compound, space group, method, remark, result, experiment
B(C(F)(F)C(F)(F)F)FCl at 150 °C, -, B3LYP-D3(BJ), -, saddle energy on oxide 0.05 eV; reaction energy on oxide -0.78 eV, -
⅔ CH3 + ⅓ CN on Si(111) at +1% strain, -, VASP (HSE06), -, ionisation potential 5.99 eV, -
"beryllium-doped GaAs with a dopant concentration of 10^19.2 cm⁻³, annealed at 400 °C after growth at 500 °C, an anion share of 0.8 and a hydrogen partial pressure of 10^−1 bar", -, our DFT code (r2SCAN), -, log10 of the holes per cm³ 19.20; log10 of the compensating charge per cm³ 13.08; supersaturation -0.239 eV, -
Nb-doped WSe2 (10^20 cm⁻³) grown at 1100 °C with an anion share of 0.65, -, VASP (PBEsol with hybrid band edges), "in holes, at the solubility limit", log10 of the doping limit per cm³ 20.86, -
(010)-oriented Ge2S2SeTe surface, #1, r2SCAN+rVV10, -, surface energy 0.50 J/m2, -
C4MoW3, #44, r2SCAN, -, energy of formation -0.17 eV/atom, -
10^19.75 cm⁻³ Ga-doped Si after growth at 1200 °C in 10^−1 bar of hydrogen followed by an anneal at 300 °C, -, VASP (PBEsol with hybrid band edges), "in holes, at the solubility limit", log10 of the doping limit per cm³ 20.04, -
HfSi3, #63, PBEsol, -, net moment 0.00 μB/atom, -
Pd2As3Se, P21, r2SCAN, -, energy of formation -0.35 eV/atom, -
F4GaNa, #5, r2SCAN, -, energy of formation -2.95 eV/atom, -
HgZnPo2O6, R3, HSE06, -, calculated least direct gap 3.47 eV, -
"SiO2: α-quartz with 2 F and 2 H added, and 1 O removed, in charge state +2, structure 490cd2", -, our DFT code (PBEsol), -, energy from the start -1.21 eV, -
Pd3Ru2, #166, r2SCAN, -, calculated band gap 0.00 eV, -
PbBi2O6, P-31m, G0W0 from r2SCAN, -, calculated band gap by G0W0 1.52 eV, band gap = 1.92 eV (PbSb2O6 type)
"GaAs–45% GaP solid solution with 10^17.8 cm⁻³ Mg doping, grown at 1000 °C (anion share 0.9)", -, VASP (PBEsol), -, log10 of the holes per cm³ 17.69; acceptor level 0.0288 eV; log10 of the solubility per cm³ 19.52; supersaturation -0.540 eV, -
As2Ba3O8, #166, r2SCAN, -, density 5.57 g/cm³; energy above competing phases -171 meV/atom; cohesive energy 5.18 eV/atom, density = 5.6 g/cm³ (trigonal)